Formula	Space group	Case	Theory	Remark	Reduction of the lattice thermal conductivity at 300 K [%]	Added thermal resistivity at 300 K [m K/kW]
3C-SiC	F-43m	substitutional Cd impurity at the Si site, charge +1, 3 unpaired electrons, no free-carrier scattering, 1e20 defects/cm³	r2SCAN + T-matrix and Boltzmann transport	this method missed its lab check on dopants that give free carriers; the defect's scattering is probably a little low; leaves out scattering by the defect's spin or reorientation; may not be converged in the phonon mesh	61	3.2